a freestanding (211)-oriented antipolar Pbca ZrO2 thin film with a thickness of 2 cation layers (clean slab, indexed to a 10.1 × 5.3 × 5.1 Å bulk cell) was studied in one-shot HSE06 on r²SCAN+rVV10 orbitals and geometries (remark: not checked against measurements; it may have no barrier to the lower form; only metastable; the k-mesh can miss a band edge), where its energy from the valence band maximum to the vacuum level (average of both surfaces) equals 7.67 eV, its electron affinity E_vac − E_C (avg. of both sides) equals 2.48 eV and its computed band gap (counting any surface states) equals 5.19 eV.
a vacuum-separated HfO2 (-101) slab containing 8 cation layers and constructed from the monoclinic structure (space group P21/c) (1 added O (peroxo) per side per 35 Å² cell) was studied in HSE06 on r²SCAN+rVV10 geometries (remark: this method missed its lab check; the k-mesh can miss a band edge), where its bulk-referenced ionization potential (average of the two surfaces) equals 9.18 eV.
a freestanding (100)-oriented antipolar Pbca Hf0.5Zr0.5O2 thin film with a thickness of 6 cation layers (Miller indices referred to a 10.0 × 5.2 × 5.1 Å cell, alternating Hf and Zr planes, under -3% biaxial strain, clean surfaces) was studied in r²SCAN+rVV10 (remark: the same calculation in HSE06 missed its lab check; it may have no barrier to the lower form; only metastable; the k-mesh can miss a band edge), where its bulk-referenced ionization potential (average of the two surfaces) equals 8.12 eV.